Calculated properties

Calculations on SrCa2F6 (P-31m) with GGA-PBEsol yield an atomic volume of 16.7 Å³ per atom. Calculations on ordered Ta₀.₅Nb₀.₅CoSi₀.₂₅Ge₀.₇₅ (I4̄2m) with WC (remark: doubtful) yield a directionally averaged hole effective mass (harmonic mean) of 1.164 mₑ. Calculations on ZrPd₂Zn (I4/mmm) with GGA-PBEsol yield a ΔH_f of -0.68 eV per atom. Calculations on Ba2Zn3Si (P-6m2) with r²SCAN yield an atomic volume of 27.7 Å³ per atom. Calculations on In2GaAlP4 (Cm) with GGA-PBEsol yield a calculated band-gap energy of 1.19 eV. Experiment gives Al0.25Ga0.25In0.5P (alloy, F-43m) a band gap of 2.25 eV (disordered alloy, at direct-indirect crossover composition). With SevenNet-0 (machine-learned potential), we obtain for SrGa2 (I41/amd) an atomic volume of 26.2 Å³ per atom. With GGA-PBEsol, we obtain for CaPt3Cu2 (P6/mmm) (on the lattice of BaPt3Cu2) an intraband plasma frequency ω_p (isotropic average) of 3.843 eV, a ħω_p,ab of 3.726 eV, a c-axis Drude plasma frequency of 4.066 eV, an orientationally averaged ρλ figure of merit of 15.85 10⁻¹⁶ Ω m², an in-plane ρ_0 × λ (⊥ c) of 15.92 10⁻¹⁶ Ω m² and a c-axis resistivity–mean free path product of 15.72 10⁻¹⁶ Ω m². With LDA, we obtain for MnPd₂Ga (Fm3̄m) an atomic volume of 13.7 Å³ per atom.